Sc-Ti compound ScTi3 (Pmmn), (001) face, 15.7-Å-thick slab by HISS → vacuum work function 3.36 eV
Fe-Ni compound Fe4Ni (R-3m), (10-11) face, 8.4-Å-thick slab by DFT-LDA → vacuum work function 4.34 eV
Hf-V-Ga compound HfVGa (P4/nmm), (100) face, 9.2-Å-thick slab by r2SCAN-L → vacuum work function 3.92 eV
NbNiGe (Pnma), (100) surface, 9.4 Å film by DFT (PBEsol) → vacuum work function 4.79 eV
Pt-Bi compound PtBi2 (Pnnm), (100) face, 11.2-Å-thick slab by DFT (PBEsol) → vacuum work function 4.38 eV
rhodium germanide Rh2Ge (Pnma), (100) face, 5.4-Å-thick slab by HISS → vacuum work function 4.94 eV
Cr-Rh compound Cr8Rh (I4/mmm), (101) face, 10.8-Å-thick slab by DFT-LDA → vacuum work function 4.33 eV
YZr3 (P63/mmc), (0001) surface, 5.2 Å film by r2SCAN meta-GGA → vacuum work function 3.45 eV